DFT results

## Cd₂Co₂AuRhTa₂ (space group P4̄m2), +3% biaxial strain in the (110) plane, other dimensions held
PBEsol results
magnetic moment: 0.14 μB/atom

## niobium ruthenium iridium oxide Nb₂RuIrO₈ (space group Imm2), +0.5% biaxial strain in the (001) plane
TM results
magnetic moment: 0.08 μB/atom

## VB2F8 (space group C2/m)
r2SCAN+D3(BJ) results
magnetic moment: 0.27 μB/atom

## calcium manganese antimonide CaMnSb₂ (space group P4/nmm), +3% biaxial strain in the (001) plane
PBEsol results
magnetic moment: 0.00 μB/atom